1. *CH3N(CH2)CH2 + *O → *CH3N(CH)CH2 + *OH on Mo(110): harmonic transition-state theory on r2SCAN+rVV10//rev-vdW-DF2 (remark: the same calculation in rev-vdW-DF2 missed its lab check on barriers) log10 of the forward rate constant in s⁻¹ at 200 °C, per site at unit coverages -0.8, log10 of the forward rate constant in s⁻¹ at 300 °C, per site at unit coverages 1.6, log10 of the forward rate constant in s⁻¹ at 400 °C, per site at unit coverages 3.3, log10 of the site-normalized backward rate constant in s⁻¹ at unit coverages, 300 °C 7.9
2. gas-phase dissociation SnCl3(NEtMe) → SnCl2(NEtMe) + Cl: ωB97M-V//ωB97X-D3(BJ) (remark: not checked against measurements) BDE(0 K) 3.31 eV
3. bare Ru(0001) surface relative to the β-Si3N4(0001) surface with OH and NH densities of 6.0 and 6.0 nm⁻², initial uptake of bis(ethylcyclopentadienyl)ruthenium after the inhibitor 3-hexyne (100 Pa; a full layer wherever it stays), precursor at 10 Pa: transition-state theory on optB88-vdW//r2SCAN+rVV10 (no better than guessing on published processes) (remark: r2SCAN+rVV10 missed its lab check on sticking probabilities; first steps on ideal surfaces, not a film's selectivity; the slab has a lower form; this approach missed its lab check on selectivity; uptake on Ru(0001) is rough) log10 of the uptake rate on Ru(0001) over that on hydroxylated Si3N4 at 150 °C 1.8, log10 of the uptake rate on Ru(0001) over that on hydroxylated Si3N4 at 250 °C 0.2, log10 of the uptake rate on Ru(0001) over that on hydroxylated Si3N4 at 350 °C -0.9
4. oxygen vacancy in amorphous In–Ga–Zn–O (In:Ga:Zn = 3:1:1), 168-atom sample no. 5: hybrid DFT (HSE06) (remark: a learned potential made the glass; not checked against measurements; corrected for the glass's own relaxation) percolation threshold energy for long-range hopping above the most stable site, charge state +2 0.91 eV
5. Al_Ga point defect close to the interface of amorphous Al2O3 on amorphous InGa3Zn2O8, 0.3 Å into the amorphous InGa3Zn2O8 from interface 1, at a site bonded to 4 O: hybrid DFT (HSE06) (remark: one site in one model) net spin moment of the cell at charge 0 0.00 μ_B, d(Al–O), shortest bond of the Al atom, q = 0 1.749 Å, IAO charge of the Al atom, charge state 0 1.30 e
6. amorphous SiO2 with 4.1 OH/nm², CF3COOH adsorbed, 1.45 nm² cell: transition-state theory on rev-vdW-DF2//r2SCAN+rVV10 (remark: not checked against measurements; one patch of a glass that a learned potential made; the slab has a lower form) activation energy for molecular desorption from the Arrhenius equation at 250 °C 0.82 eV, log10 of the rate coefficient for molecular desorption in s⁻¹ at 150 °C 8.0, log10 of the rate coefficient for molecular desorption in s⁻¹ at 250 °C 9.9, log10 of the rate coefficient for molecular desorption in s⁻¹ at 350 °C 11.1, log10 of the rate coefficient for molecular desorption in s⁻¹ at 450 °C 12.0
7. SiH4* → SiH3* + H* on the Si-terminated Mo5Si3(110) surface: harmonic transition-state theory on RPBE//rev-vdW-DF2 (remark: it probably has a faster way to split; only an estimate, as no saddle converged) log10 of the forward rate constant in s⁻¹ at 200 °C 10.7, log10 of the forward rate constant in s⁻¹ at 300 °C 11.1, log10 of the forward rate constant in s⁻¹ at 400 °C 11.4, log10 of the site-normalized backward rate constant in s⁻¹ at unit coverages, 300 °C 5.0, log10 of the reaction probability per incident gas molecule at 300 °C -0.6
8. amorphous In-Ga-Zn oxide (In:Ga:Zn = 10:1:1), Ga atom (bonded to 6 O; 3.65 Å from the defect) at an O vacancy (charge 0; the missing O was bonded to 4 In; nearest metals In at 1.7 Å, In at 2.3 Å, In at 2.6 Å, In at 2.7 Å and Ga at 3.4 Å): DFT (r2SCAN) (remark: such values missed their lab check; a learned potential made the glass; it may ionize in a larger cell) ⁷¹Ga QCC (C_Q) -10.7 MHz, electric-field-gradient (EFG) asymmetry η 0.88